Calculated properties

| formula | symmetry | case | method | maximum host-atom displacement [Å] |
|---|---|---|---|---|
| tetragonal Ba2NiO4 | I4/mmm | neutral interstitial barium, 35-atom cell | DFT-r2SCAN | 0.541 |